At the r²SCAN level, ordered Ga4Sn0.5Ge0.5O8 [P-1, triclinic] (biaxially strained by -3% in the (010) plane, cell otherwise fixed) shows a mean electron mass of 0.30 m_e.

At the HSEsol level, ScTaO4 (scandium tantalate) [C2/c, monoclinic] shows a computed smallest direct gap of 5.365 eV.

At the PBE level, LaYAlGaO6 [R3] (+3% biaxial strain in the (0001) plane) shows a lattice constant a of 5.620 Å, a lattice constant c of 13.01 Å, a density of 5.884 g/cm³, a mean distance to the nearest neighbour of 2.046 Å, a shortest distance from La to its first shell of neighbours of 2.418 Å and a longest distance from La to its first shell of neighbours of 2.418 Å.

According to PBEsol, ordered Sn0.25Ge0.5Si0.25O2 [P2/m, monoclinic] (biaxially strained by -1% in the (001) plane) has an energy relative to the unstrained cell of 2.223 meV/atom and a mean in-plane stress, positive in tension of -3.461 GPa.